crystal; space group; theory; computed band gap [eV]
K3BS3; R3m; GW (G0W0@r2SCAN); 4.22